We ran r²SCAN+U on trigonal MoSn₂O₆ [#150] and found that its ∂E_g/∂p is 30.8 meV/GPa, its calculated hydrostatic deformation potential of the gap (dE_g/dlnV) is -6.26 eV, its calculated dE_g^dir/d ln V is -6.18 eV, its logarithmic derivative of the magnetic moment with respect to volume is 0.07 and its modulus of hydrostatic compression is 203 GPa.
When triclinic C₇H₈N₆O₂S [#2] is calculated with r²SCAN+rVV10, the ∂E_g/∂p is 45.3 meV/GPa, the calculated hydrostatic deformation potential of the gap (dE_g/dlnV) is -0.63 eV, the calculated dE_g^dir/d ln V is -0.71 eV and the modulus of hydrostatic compression is 13.8 GPa.
We ran r²SCAN+rVV10 on CdY₂S₄ thiospinel and found that its ∂E_g/∂p is -12.5 meV/GPa, its calculated hydrostatic deformation potential of the gap (dE_g/dlnV) is 0.88 eV, its calculated dE_g^dir/d ln V is 0.88 eV and its modulus of hydrostatic compression is 70.1 GPa.
When rhombohedral TiMnS₃ [#148] is calculated with r2SCAN, the ∂E_g/∂p is -38.5 meV/GPa, the calculated hydrostatic deformation potential of the gap (dE_g/dlnV) is 3.03 eV, the calculated dE_g^dir/d ln V is 3.18 eV, the logarithmic derivative of the magnetic moment with respect to volume is 0.36 and the modulus of hydrostatic compression is 78.7 GPa.